DFT results

Formula, Space group, Case, Functional, Remark, Result
TaMoS4, R3m, -, rev-vdW-DF2, -, density of states within about 0.4 eV of the Fermi energy 0.346 states/eV per atom
ScZr5Rh6(010) surface, Cmmm, 13.8 Å slab, HSEsol, -, density of states within about 0.2 eV of the Fermi energy 0.470 states/eV per atom
Bi2Si3O9, P63/m, "Nb substituting for Bi, substitution level 1/4", RS-DDH, -, net spin magnetic moment per cell 2 Bohr magnetons; largest single-site spin moment (m_max) 1.470 Bohr magnetons
WCo2Ni, -, "thin film exposing the (100) face, thickness ≈ 9 Å, indexed as {110} in the underlying tetragonal cell, Pt substituted for the outermost Co", GAM, -, workfunction 5.02 eV
PbZnSeTe, P3m1, -, HSE06+D3, -, a-axis length 4.200 Å; lattice parameter c 16.83 Å; crystal density 6.189 g/cc; average nearest-neighbor distance 2.680 Å; average interlayer spacing 8.414 Å
ZrSn4S2Se8, P3m1, "Te substituting for Se (site 5 of 8), substitution level 1/24", r2SCAN50, -, computed largest gap near EF 2.955 eV; computed highest occupied to lowest unoccupied eigenvalue gap 2.955 eV
BeZnS2, I-42d, "neutral Zn vacancy, 32-atom supercell, referenced to the pure elements", LDA, doubtful: it includes the strain energy of another functional's geometry, energy of formation 4.22 eV
ScIrCoGa, F-43m, "Nb substituting for Sc, substitution level 1/8", r2SCAN+rVV10, -, substitution energy E_sub 0.08 eV
RhIn2, I4/mcm, "neutral In-on-Rh antisite, 24-atom cell", HISS, -, density of states within about 0.4 eV of the Fermi energy 0.349 states/eV per atom
Fe3PtNi4, R-3m, "neutral Fe-on-Pt antisite, 32-atom cell, from the pure elements", PBEsol, -, energy of formation 0.55 eV
Nb2AsP, C2, "C substituting for P (site 2 of 2), substitution level 1/9", LDA, doubtful: it includes the strain energy of another functional's geometry, substitution energy E_sub 2.98 eV
Mg8Pd19AuP8, I4/mmm, -, PBEsol, -, density of states within about 0.4 eV of the Fermi energy 0.238 states/eV per atom
PbZnTe2, -, isolated sheet, PBEsol, doubtful, CBM depth below vacuum 4.23 eV
HfB2, P-3m1, "Mg substituting for Hf, substitution level 1/18", PBEsol, -, substitution energy E_sub 2.99 eV
Cu2GeS2Te, Imm2, -, PBEsol+U, -, direction-averaged hole mass mh (harmonic mean) 0.238 m₀
Ba2NH, R3m, "neutral Ba vacancy (site 1 of 2), 28-atom supercell, referenced to the pure elements", PBEsol, -, energy of formation 3.98 eV
Be4CdTe5(100) surface, I-4m2, 8.1 Å slab, PBEsol, -, CBM depth below vacuum 3.62 eV
Lu2O2Se, P63/mmc, "(11-20) surface, 3.7 Å film", vdW-DF-cx, -, CBM depth below vacuum 3.16 eV
Ag2GaAl4, R-3m, "Cd substituting for Ag, substitution level 1/8", HSE06, -, substitution energy E_sub 0.50 eV
Cd2Hg2ZnS5(010) surface, Cm, 4.1 Å slab, r2SCAN, -, CBM depth below vacuum 3.94 eV
Cd3HgZn4S8, Pm, "Al substituting for Cd (site 3 of 3), substitution level 1/6", r2SCAN, -, substitution energy E_sub -0.32 eV
Pt4Ni(110) surface, I4/m, 4.3 Å slab, BEEF-vdW, -, workfunction 5.66 eV
TiMoN(110) surface, I41md, 5.9 Å slab, PBEsol, -, workfunction 3.60 eV
CaTi2Ir2(100) surface, I4/mmm, 8.4 Å slab, r2SCAN, -, computed bandgap energy 0.00 eV
LaYSbO2, I4mm, -, r2SCAN, -, computed bandgap energy 0.00 eV
In4Ga3As3Sb4, P1, "Zn substituting for In (site 1 of 4), substitution level 1/8", PET-OMAD-S (machine-learned potential), -, substitution energy E_sub 0.21 eV
Cu2HgSiSeTe3, Cm, -, PBEsol, -, density of states within about 0.2 eV of the Fermi energy 0.033 states/eV per atom
LaYCu2Si2, P-3m1, -, PBEsol, -, frequency of the lowest Γ-point optical mode (negative values denote imaginary frequencies) 90.45 1/cm
Ti2Ni3CuAl2, P3m1, "Pd substituting for Ni (next to 3 Al, 1 Cu, 3 Ni and 4 Ti), substitution level 1/12", r2SCAN, -, density of states within about 0.4 eV of the Fermi energy 0.530 states/eV per atom
Ba2CaAu(11-20) surface, R3m, 8.9 Å slab, r2SCAN, -, surface formation energy 0.40 J m⁻²
AgAlSTe, I212121, "Se substituting for Te, substitution level 1/8", PET-OMat-S (machine-learned potential), -, substitution energy E_sub -0.58 eV
HoPO4, -, "thin film exposing the (110) face, approximately 10 Å thick, with Se on the outermost O sites", PBEsol, doubtful, density of states within about 0.2 eV of the Fermi energy 0.671 states/eV per atom